According to r2SCAN meta-GGA, Ac2AsS in R-3m has a shear modulus of 39 GPa and a Young's modulus of 99 GPa.
According to r²SCAN+rVV10, SnHgCa₂ in Fm3̄m, #225 has a shear modulus of 32 GPa and a Young's modulus of 77 GPa.
According to r²SCAN+U+rVV10, CrLiF₆ in Pna2₁, #33 has a shear modulus of 12 GPa and a Young's modulus of 31 GPa.
At the r2SCAN meta-GGA level, La₃Ge₅ in P6̄2c, #190 shows a shear modulus of 49 GPa and a Young's modulus of 120 GPa.